First-principles data

According to ωB97M-V//r2SCAN+rVV10, (3-aminopropyl)triethoxysilane adsorbed on amorphous SiO2 with 4.1 Si-CH3 per nm² (molecular adsorption, coverage 0.69 nm⁻²) (remark: not checked against measurements; one small patch, and a learned potential made the glass) has an energy of adsorption, negative when adsorption is favorable of -0.99 eV. According to RPBE-D3//r2SCAN+rVV10, HCHO on mono-H-terminated Si(100)-(2×1), both dimer atoms carrying one H each (molecular adsorption, coverage 0.85 nm⁻²) (remark: not checked against measurements; at best metastable, as a reacted form is lower in r2SCAN+rVV10) has an energy of adsorption, negative when adsorption is favorable of -0.18 eV. According to RPA+rSE@PBEsol//r2SCAN+rVV10, HBr-adsorbed hydroxylated m-HfO2 (-111) surface, 2.3 bridging and 2.3 terminal OH groups/nm² (molecular adsorption, coverage 0.76 nm⁻²) (remark: not checked against measurements; at best metastable, as a reacted form is lower in r2SCAN+rVV10) has an energy of adsorption, negative when adsorption is favorable of -0.57 eV. At the ωB97M-V//r2SCAN+rVV10 level, bis(1-dimethylamino-2-methyl-2-propoxo)germanium adsorbed on hydroxylated α-Al2O3(0001), with 15.3 bridging OH per nm² (molecular adsorption, coverage 0.73 nm⁻²) (remark: not checked against measurements) shows an energy of adsorption, negative when adsorption is favorable of -1.38 eV.